First-principles data

## NiU3O10 (P-1), at 600 K
r2SCAN+U results
median free path ℓ of the phonons that carry heat: 12 nm
median group speed of heat-conducting phonon modes: 2.5 km/s
median lifetime of heat-carrying phonons: 4.4 ps

## orthorhombic TaBa₂As₃ (Cmcm, No. 63), 300 K
r2SCAN+rVV10 results
median free path ℓ of the phonons that carry heat: 17 nm
median group speed of heat-conducting phonon modes: 1.8 km/s
median lifetime of heat-carrying phonons: 9.9 ps